Computed values

Crystal  System  Method  Remark  Reaction enthalpy ΔH at T = 298 K [eV]
reaction Ru(EtCp)(dmpd)(g) + 19 O2(g) → Ru(s) + 14 CO2(g) + 10 H2O(g)  dmpd: 2,4-dimethylpentadienyl  ωB97M(2) with measured sublimation enthalpies  the same calculation in ωB97M-V missed its lab check  -81.55
reaction Mo(CH2CHCH2)Cp(CO)2(g) + 8 H2O(g) → Mo(s) + 10 CO(g) + 13 H2(g)  -  CCSD(T) with measured sublimation enthalpies  -  9.94